Calculated properties

* C-doped Σ3(110) twist grain boundary in bcc tungsten, 0.85 nm² per solute atom: r2SCAN (remark: this method missed its lab check) solute trapping energy at the most stable trap site relative to an interstitial site in bulk W, negative if trapped -1.61 eV